Simulation summary

1. ordered InTe0.25Se0.5S0.25, free-standing 2D crystal: LAK (remark: doubtful: it includes the strain energy of another functional's geometry) mixing energy relative to isostructural In4Se3S and In4Te3S sheets 1.375 meV per atom
2. In4Te2SeS, sheet: GGA-PBEsol (remark: doubtful: it includes the strain energy of another functional's geometry) mixing energy relative to isostructural In4Se3S and In4Te3S sheets 0.068 meV per atom